DFT results

Task: estimate the r²SCAN+rVV10 result for monoclinic CaY2Te4 in #12.
Answer: mean atomic volume 34 Å^3/atom

Q: What does r2SCAN give for hexagonal ordered Hf0.125Zr0.875 in #187?
A: The mean atomic volume is 23 Å^3/atom.

Q: What does r2SCAN give for cubic MnCo7Pd24 in #221?
A: The mean atomic volume is 14 Å^3/atom.

Task: estimate the r2SCAN result for cubic titanium monosilicide in #225 (spin-unpolarized).
Answer: mean atomic volume 16 Å^3/atom

Q: What does HSE06 give for trigonal NiGeTeO6 in #163?
A: The mean atomic volume is 11 Å^3/atom.

Task: estimate the r2SCAN result for monoclinic SrYF5 in #15.
Answer: mean atomic volume 14 Å^3/atom

Q: What does r²SCAN+rVV10 give for Bi3ScSe6 in P21/m?
A: The mean atomic volume is 27 Å^3/atom.

Task: estimate the r²SCAN+rVV10 result for monoclinic RaSr(O2)2 in #12.
Answer: mean atomic volume 17 Å^3/atom

Q: What does r2SCAN give for zincblende germanium carbide in #216?
A: The mean atomic volume is 12 Å^3/atom.

Task: estimate the r²SCAN+rVV10 result for Mg2GaPN4 in Pc.
Answer: mean atomic volume 11 Å^3/atom

Task: estimate the r2SCAN result for rhombohedral PtSnSi in #166.
Answer: mean atomic volume 20 Å^3/atom

Task: estimate the r2SCAN result for monoclinic Mo15N16 in #8.
Answer: mean atomic volume 10 Å^3/atom

Q: What does r²SCAN+rVV10 give for tetragonal K2ZnSnTe4 in #121?
A: The mean atomic volume is 33 Å^3/atom.

Task: estimate the r²SCAN+rVV10 result for Zn(SH)Br in P63mc.
Answer: mean atomic volume 18 Å^3/atom

Q: What does r2SCAN give for orthorhombic V4C3 in #65?
A: The mean atomic volume is 10 Å^3/atom.

Task: estimate the r2SCAN result for SrReN3 in C2/c.
Answer: mean atomic volume 17 Å^3/atom

Task: estimate the r2SCAN result for Zr2Fe3Al in P63/mmc.
Answer: mean atomic volume 15 Å^3/atom

Task: estimate the r²SCAN+rVV10 result for tetragonal ScTaGe in #139.
Answer: mean atomic volume 19 Å^3/atom

Task: estimate the r2SCAN result for Zr3AuN in Cmcm.
Answer: mean atomic volume 18 Å^3/atom

Task: estimate the r²SCAN+U result for triclinic ordered Ba1.75Ca0.25La4CuPtO10 in #1.
Answer: mean atomic volume 16 Å^3/atom

Task: estimate the r2SCAN result for NaCaLuF6 in Imm2.
Answer: mean atomic volume 13 Å^3/atom

Q: What does r2SCAN give for monoclinic Ag8Hg3Ge4MoO16 in #5?
A: The mean atomic volume is 15 Å^3/atom.

Q: What does r²SCAN+rVV10 give for triclinic Hg7Cd8WSe8S8 in #1?
A: The mean atomic volume is 27 Å^3/atom.

Q: What does r2SCAN give for hexagonal ScAgGe in #189?
A: The mean atomic volume is 18 Å^3/atom.